r2SCAN on HSE06 geometries gives a pair made of a tantalum dopant on a hafnium site and an yttrium dopant on a hafnium site in monoclinic HfO2 in No. 14 (charge -1, spin 1/2, about C1 symmetry, nucleus: Ta with 7 O at 2.00 to 2.24 Å, part of the defect and with the most spin) (remark: transition-metal guests' couplings missed their lab check; the orbital term is left out, and may be large; the isotropic part lacks core polarization; in a test radical the isotropic part was over 25% off the all-electron value) a tantalum-181 axial hyperfine constant (A∥ − a)/2 of -58.7 MHz.